Simulation summary

r2SCAN run on Pb5Se4Te (P3m1) finished: harmonic mean of the directional hole effective masses = 0.305 m_0
r2SCAN run on Sr2TeSeV4O16 (C2/m), at 6 GPa finished: harmonic mean of the directional hole effective masses = 1.603 m_0
r²SCAN+D3(BJ) run on C38H22 (P21/c), at 2 GPa (remark: doubtful: the cell isn't fully relaxed) finished: harmonic mean of the directional hole effective masses = 2.197 m_0
r2SCAN run on InGaAl3Sb5 (Cm), +0.8% biaxial strain in the (001) plane finished: harmonic mean of the directional hole effective masses = 0.150 m_0, strain energy = 1.053 meV per atom, average in-plane stress (σxx + σyy)/2 (tensile > 0) = 0.693 GPa
PBEsol run on Cu2MnHfS4 (I-42m) finished: harmonic mean of the directional hole effective masses = 1.099 m_0, largest on-site spin moment = 3.940 μB
r2SCAN run on RbNa2MnO4 (I-4) (remark: doubtful) finished: harmonic mean of the directional hole effective masses = 4.205 m_0
PBEsol run on Y3GaO6 (Cmc21), +2% biaxial strain in the (001) plane (remark: doubtful) finished: harmonic mean of the directional hole effective masses = 1.667 m_0
r²SCAN+rVV10 run on LaHfNO2 (Pmma) finished: harmonic mean of the directional hole effective masses = 0.630 m_0
r2SCAN run on Pb4ZnS5 (I4), on the lattice of Pb4CdS5 (remark: doubtful) finished: harmonic mean of the directional hole effective masses = 0.521 m_0
PBEsol+D3(BJ) run on C10H3Br2Cl2IN2 (P1) (remark: doubtful) finished: harmonic mean of the directional hole effective masses = 8.785 m_0
LDA run on ScAl6GaN8 (P3m1) finished: harmonic mean of the directional hole effective masses = 0.829 m_0
r2SCAN run on potassium tellurate (I4/mmm) finished: harmonic mean of the directional hole effective masses = 2.209 m_0, Voigt–Reuss–Hill shear modulus = 43.61 GPa, E_Hill = 110.3 GPa, elastic constant C11 = 222.1 GPa, elastic constant C12 = 26.62 GPa
PBEsol run on MgLi2SnS4 (P-42m) (remark: doubtful) finished: harmonic mean of the directional hole effective masses = 0.700 m_0
PBEsol run on Na5NpO6 (C2/m), +0.75% biaxial strain in the (100) plane finished: harmonic mean of the directional hole effective masses = 3.197 m_0, strain energy = 0.531 meV per atom, average in-plane stress (σxx + σyy)/2 (tensile > 0) = 0.880 GPa
r²SCAN+rVV10 run on Ge2Sn3ZnO6 (P4mm) finished: harmonic mean of the directional hole effective masses = 1.262 m_0
r²SCAN+rVV10 run on SnGeO3 (R-3), +2% uniaxial strain along [11-20] finished: harmonic mean of the directional hole effective masses = 0.501 m_0, strain energy = 3.084 meV per atom, axial stress under uniaxial loading (tensile positive) = 3.561 GPa
GLLB-SC run on Zn2PN3 (Cmc21), -1.2% uniaxial strain along [100] finished: harmonic mean of the directional hole effective masses = 0.812 m_0
r2SCAN run on In2YAl2N5 (I-4m2) finished: harmonic mean of the directional hole effective masses = 0.772 m_0
rVV10 run on C2H7NS (Cc), at 1.5 GPa finished: harmonic mean of the directional hole effective masses = 1.170 m_0
r2SCAN run on NaCaYF6 (P3) (remark: doubtful) finished: harmonic mean of the directional hole effective masses = 2.103 m_0
PBEsol run on zinc titanium nitride (P3m1) finished: harmonic mean of the directional hole effective masses = 0.405 m_0, Voigt–Reuss–Hill shear modulus = 58.01 GPa, E_Hill = 159.6 GPa, elastic constant C11 = 304.8 GPa, elastic constant C12 = 215.5 GPa
r2SCAN run on Zn2Cd2S3Se (Pmm2) finished: harmonic mean of the directional hole effective masses = 0.350 m_0, median optical transition energy = 6.214 eV
PBEsol run on LiAl2NbO6 (R3) finished: harmonic mean of the directional hole effective masses = 2.300 m_0, Voigt–Reuss–Hill shear modulus = 84.72 GPa, E_Hill = 217.4 GPa, elastic constant C11 = 319.3 GPa, elastic constant C12 = 145.4 GPa
LAK run on Ba4SbAsBr2 (I-4m2) finished: harmonic mean of the directional hole effective masses = 0.500 m_0
r2SCAN run on CsKSeF6 (P312) (remark: doubtful) finished: harmonic mean of the directional hole effective masses = 4.531 m_0
PBEsol+D3(BJ) run on Pb2Cd4Se3Te3 (Cm), at 3 GPa finished: harmonic mean of the directional hole effective masses = 0.616 m_0
PBEsol run on Ag2Cr2SnS6 (C2) (remark: doubtful) finished: harmonic mean of the directional hole effective masses = 2.783 m_0
PBEsol run on tristrontium tungstate (Fm-3m), at 3 GPa (remark: doubtful) finished: harmonic mean of the directional hole effective masses = 1.666 m_0
PBEsol run on Ca3Al3Sn2SbO14 (P321) finished: harmonic mean of the directional hole effective masses = 3.060 m_0
rVV10 run on SrPbSCl2 (P2/m) finished: harmonic mean of the directional hole effective masses = 1.504 m_0, Voigt–Reuss–Hill shear modulus = 12.39 GPa, E_Hill = 32.00 GPa, isotropic Poisson ratio (VRH) = 0.291
r²SCAN+D4 run on zinc aluminum selenide (R-3m), +1% biaxial strain in the (0001) plane finished: harmonic mean of the directional hole effective masses = 0.720 m_0
TASK run on NaScPb2O6 (R3) (remark: doubtful) finished: harmonic mean of the directional hole effective masses = 3.714 m_0